Within HSE06 on r2SCAN+rVV10 geometries, La-doped wurtzite Zn0.67Mg0.33O with La on 4.17% of cation sites and charge-compensating vacancies on 2.08% of cation sites (0 GPa, one Zn29Mg16La2O48 quasirandom supercell, lowest of the unconstrained ferroelectric switching paths found, 48 formula units) (remark: not checked against measurements) is found to have a switching barrier of 51.8 meV per formula unit.
Within DD-PBE0 on HSE06 geometries, the Si(Ga)–Ca(Ga) complex in GaN (charge +1, spin 1/2, about C1 symmetry, nucleus: Ca with 4 N at 2.20 to 2.26 Å, part of the defect, 2.26 Å from the atom with the most spin) is found to have a quadrupole coupling eQVzz/h of ⁴³Ca of -2.60 MHz and a net spin on the atom (in its Voronoi cell) of 0.041 electrons.
The ligand transfer F* + SiBr4 → Br* + SiFBr3, which hands Br to a top In atom (originally bonded to 3 O and 3 F) on fluorinated bixbyite In2O3(111), with 3.4 F per nm² (1.78 nm² cell) was studied in transition-state theory on r2SCAN+rVV10 (remark: this method missed its lab check on barriers; a higher saddle may lie on the way; a lower path may exist; the barrier may be largely the molecule's release from another site), where its log10 of the rate of crossing the barrier in s⁻¹ (from the gas at 1 Torr, per free site, 150 °C) equals -2.2, its log10 of the rate of crossing the barrier in s⁻¹ (from the gas at 1 Torr, per free site, 250 °C) equals -1.6 and its log10 of the rate of crossing the barrier in s⁻¹ (from the gas at 1 Torr, per free site, 350 °C) equals -1.3.
Within PBEsol + Kubo-Greenwood, structurally amorphous Ru24W36C40 (melt-quenched, frozen ions) (remark: the same calculation in r2SCAN missed its lab check on glasses; some light atoms bonded to each other; not fully relaxed; a learned potential made the glass) is found to have a residual resistivity of 170 μΩ cm.